a-Al2O3 (7.2 OH/nm²), reaction CoCp(CO)2 → Co(CO)2* + C5H5* (CoCp(CO)2 = dicarbonyl(cyclopentadienyl)cobalt), A = 1.11 nm² per cell by r2SCAN+rVV10 (remark: one patch of a glass that a learned potential made; other bonds change too; the product is barely a minimum; the slab has a lower form) → r(Co–O) for the bond formed, product structure 1.97 angstrom, r(C–Al) for the bond formed, product structure 2.15 angstrom
native oxide of Co metal (wurtzite CoO(0001) model, 5.7 bridging OH groups per nm²), reaction OH* + EtOH → OEt* + H2O (EtOH = ethanol), A = 1.40 nm² per cell by r2SCAN+rVV10 → r(Co–O) for the bond formed, product structure 1.86 angstrom